Computed values

Within PBEsol, a two-dimensional structure of Zr2SeTe3 is found to have an E_vac − E_F of 5.0 eV.
The (100) surface plane of Hf3NbCN2 (I4mm, No. 107) (slab thickness = 6.7 Å) was studied in HSE06, where its N(E) within ~0.2 eV of E_F equals 0.327 states/eV per atom.
Within PBEsol, Sn4SbAs2 (I-42m, No. 121) is found to have a V/N of 30 Å3/atom.
The (001) surface plane of Hf2TiC2 (C2/m, No. 12) (slab thickness = 17.6 Å) was studied in r2SCAN+rVV10 (remark: doubtful: it includes the strain energy of another functional's geometry), where its surface formation energy equals 2.4 J m-2.
A neutral Zn-on-Sn antisite in ZnSnSi2O7 (C2/c) (44-atom cell) was studied in PBEsol, where its total spin magnetic moment of the cell equals 1.998 Bohr magnetons and its largest on-site spin moment equals 0.197 Bohr magnetons.
The (100) surface plane of SrAuZnSi2 (I-4m2, No. 119) (slab thickness = 8.5 Å) was studied in LDA, where its E_vac − E_F equals 3.9 eV.
Within r2SCAN, Hf6MnZn5 (Immm) is found to have a density ρ of 11.61 g/cc, an average nearest-neighbor distance ⟨d_NN⟩ of 2.784 Å, a unit-cell edge length a of 4.614 Å, a b of 6.537 Å, a c-axis lattice parameter of 13.78 Å and an average distance from Hf to its 14 nearest neighbors of 3.011 Å.
Within BEEF-vdW, Y4RuCu3 (P4/mmm) (remark: doubtful: it includes the strain energy of another functional's geometry) is found to have a ΔH_f of -0.3 eV/atom.
Cl substituting for Se (site 2 of 2) in NbW3S6Se2 (P3m1, No. 156) (1/8 substitution) was studied in r2SCAN+rVV10+SOC, where its N(E) within ~0.4 eV of E_F equals 0.279 states/eV per atom.
Within PBEsol, NdCoSb2 (P4/nmm, No. 129) is found to have a unit-cell edge length a of 4.284 Å, a c-axis lattice parameter of 9.741 Å, a density ρ of 8.300 g/cc, an average nearest-neighbor distance ⟨d_NN⟩ of 2.814 Å and a minimum nearest-neighbour distance of 2.517 Å.
Al2AsSb (R-3m) was studied in HISS, where its N(E) within ~0.4 eV of E_F equals 0.257 states/eV per atom.
Within r2SCAN, the (110) surface plane of Sc2PtPd (Fm-3m, No. 225) (slab thickness = 9.2 Å) is found to have a surface formation energy of 1.3 J m-2.
The (100) surface plane of Rb2RuCl5Br (I4mm, No. 107) (slab thickness = 3.5 Å) was studied in HSE06, where its electron affinity χ equals 5.1 eV.
Sb substituting for Au (next to 9 Au and 3 Sn) in Au5Sn (R32) (1 in 20) was studied in SG4 (remark: doubtful: it includes the strain energy of another functional's geometry), where its ΔE_sub equals 0.5 eV.
Within PBEsol, the (001) surface plane of HfW2TiO8 (Immm, No. 71) (slab thickness = 10.3 Å) (remark: doubtful: this method may have relaxed the cell to another structure than the given one) is found to have an E_vac − E_F of 4.3 eV.
Within LDA, Pd substituting for Cu in Cu3Sn (P63/mmc, No. 194) (1/18 substitution) is found to have a N(E) within ~0.4 eV of E_F of 0.279 states/eV per atom.
Within vdW-DF2, the (10-10) surface plane of MgYNi2Ga2 (P-3m1, No. 164) (slab thickness = 14.4 Å) is found to have a N(E) within ~0.2 eV of E_F of 0.698 states/eV per atom.
TaHf2S4Se2 (Cm, No. 8) was studied in optB88-vdW, where its N(E) within ~0.4 eV of E_F equals 0.482 states/eV per atom.
Hf substituting for Zn in Cu2ZnGeTe4 (I-4, No. 82) (1/4 substitution) was studied in HSE06, where its calculated widest band gap in the vicinity of the Fermi level equals 0.341 eV and its calculated energy gap between occupied and unoccupied states equals 0.000 eV.
Within WC, CdBe2HgTe4 (I-42m) (remark: doubtful: it includes the strain energy of another functional's geometry) is found to have a mixing enthalpy with respect to I-42m CdHg3Te4 and I-42m CdBe3Te4 of 30.02 meV per atom.
A neutral vacant In site in Ni4AuIn (F-43m, No. 216) (24-atom host supercell, chemical potentials taken from the elemental phases) was studied in PBEsol (remark: not the ground state; doubtful), where its defect formation energy equals 2.5 eV.
The (100) surface plane of TiTa8 (I4/mmm, No. 139) (slab thickness = 19.6 Å) was studied in PET-MAD-S 1.6 (machine-learned potential), where its surface formation energy equals 2.8 J m-2.
Within CHGNet 0.3.0 (machine-learned potential), Nb9Te16Se2 (Cm, No. 8) (two solute atoms far from each other) (remark: doubtful: it relaxed to a cell whose proportions differ from the given one's by over 8%) is found to have a pair interaction energy E_int (negative values indicate attraction) of 0.037 eV.
Within PET-MAD-S 1.6 (machine-learned potential), Ra2ZnBi2 (Ibam, No. 72) is found to have a V/N of 40 Å3/atom.
Within r2SCAN+rVV10, the (10-10) surface of IrNi (R-3m) (6.1 Å film) is found to have an E_vac − E_F of 5.1 eV.
Within HSE06, Ta3NbMo4 (Im-3m, No. 229) is found to have a V/N of 16 Å3/atom.
The (010) surface plane of Zr6N5O (C2/m, No. 12) (slab thickness = 9.7 Å) was studied in r2SCAN, where its average nearest-neighbor distance ⟨d_NN⟩ equals 2.203 Å, its distance between the top and bottom atomic planes of the slab equals 8.123 Å and its minimum nearest-neighbour distance equals 2.122 Å.
The (001) surface plane of Mg5ZnGa6 (Immm, No. 71) (slab thickness = 12.7 Å) was studied in r2SCAN (remark: doubtful), where its N(E) within ~0.2 eV of E_F equals 0.330 states/eV per atom.
A two-dimensional structure of PoHgSe2 (C2/m, No. 12) (2-layer) was studied in rVV10, where its hole effective mass m_h* harmonically averaged over directions equals 0.378 m_e.
Within PBEsol, Li3Al2GaO6 (C2/m, No. 12) is found to have a V/N of 8 Å3/atom.
Within r2SCAN, the (001) surface plane of FeCr2S4 (C2/m, No. 12) (slab thickness = 5.1 Å) is found to have a N(E) within ~0.2 eV of E_F of 0.477 states/eV per atom.
Within HSEsol, the (100) surface of SrAuCuGe2 (I-4m2) (6.5 Å film) is found to have an E_vac − E_F of 3.9 eV.